transition-state theory on HSE06-D3(BJ)//r2SCAN+rVV10 run on methylated amorphous SiO2 (a model of SiOCH), with 2.8 Si-CH3 and 1.4 OH per nm², reaction OH* + OctPO3H2 → C8H18O3P* + H2O (OctPO3H2 = octylphosphonic acid), 2.90 nm² cell, gas at 10 Pa (remark: r2SCAN+rVV10 missed its lab check on sticking probabilities; one patch of a glass that a learned potential made; the slab may have a lower form) finished: log10 of the net rate per site in s⁻¹, ignoring competing reactions (150 °C) = 1.2, log10 of the net rate per site in s⁻¹, ignoring competing reactions (250 °C) = 1.2, log10 of the net rate per site in s⁻¹, ignoring competing reactions (350 °C) = 0.2, log10 of the net rate per site in s⁻¹, ignoring competing reactions (450 °C) = -0.5